DFT results

With r2SCAN meta-GGA, we obtain for intermetallic LiMg2Ga (Fm-3m) a density ρ of 2.88 g/cm3, a ΔE vs. competing phases of 3 meV/atom, a cohesive energy of 2.16 eV per atom and an electronic density of states at the Fermi level N(EF) of 0.22 per eV per atom. Calculations on lutetium tin oxide (Lu2SnO5) (Cmcm) with r2SCAN+rVV10 yield a density ρ of 7.77 g/cm3, a ΔE vs. competing phases of 73 meV/atom and a cohesive energy of 6.49 eV per atom. With r2SCAN meta-GGA, we obtain for scandium titanium nitride (Sc2Ti2N3) (R-3m) a density ρ of 4.57 g/cm3, a ΔE vs. competing phases of 46 meV/atom, a cohesive energy of 6.37 eV per atom and an electronic density of states at the Fermi level N(EF) of 0.38 per eV per atom. With r2SCAN+rVV10, we obtain for neodymium bismuth aluminum oxide (NdBiAl2O6) (R3) a density ρ of 7.84 g/cm3 and a ΔE vs. competing phases of 22 meV/atom. Calculations on lanthanum scandium telluride (LaSc3Te6) (P2_1/m) with r2SCAN+rVV10 yield a density ρ of 5.76 g/cm3, a ΔE vs. competing phases of 32 meV/atom and a cohesive energy of 4.72 eV per atom. With r2SCAN meta-GGA, we obtain for intermetallic Ti3Co3Al (Cmcm) a density ρ of 6.06 g/cm3, a ΔE vs. competing phases of 183 meV/atom, a cohesive energy of 4.84 eV per atom and an electronic density of states at the Fermi level N(EF) of 0.57 per eV per atom. With r2SCAN+rVV10, we obtain for palladium platinum antimonide (PdPt4Sb2) (P4/mmm) a density ρ of 15.33 g/cm3, a ΔE vs. competing phases of 56 meV/atom, a cohesive energy of 5.21 eV per atom and an electronic density of states at the Fermi level N(EF) of 0.44 per eV per atom. As measured, TlAlF4 (P4/mmm) has a density of 6.09 g/cm³ (tetragonal). Calculations on thallium tetrafluoroaluminate (P4/mmm) with r2SCAN+rVV10 yield a density ρ of 6.19 g/cm3, a ΔE vs. competing phases of 10 meV/atom and a cohesive energy of 4.88 eV per atom. Calculations on lithium magnesium hydride (Li2MgH4) (Cmmm) with r2SCAN+rVV10 yield a density ρ of 1.00 g/cm3, a ΔE vs. competing phases of 41 meV/atom and a cohesive energy of 2.41 eV per atom. Calculations on intermetallic ThMnCo4 (Cmmm) with r2SCAN meta-GGA yield a density ρ of 9.64 g/cm3, a ΔE vs. competing phases of 41 meV/atom, a cohesive energy of 4.75 eV per atom and an electronic density of states at the Fermi level N(EF) of 0.67 per eV per atom. With optB86b-vdW, we obtain for barium zinc silicide (BaZnSi) (P6_3/mmc) a density ρ of 4.84 g/cm3, a ΔE vs. competing phases of -17 meV/atom and an electronic density of states at the Fermi level N(EF) of 0.27 per eV per atom. Calculations on intermetallic BaHgSn2 (Cmcm) with r2SCAN+rVV10 yield a density ρ of 7.75 g/cm3, a ΔE vs. competing phases of 36 meV/atom, a cohesive energy of 3.02 eV per atom and an electronic density of states at the Fermi level N(EF) of 0.23 per eV per atom.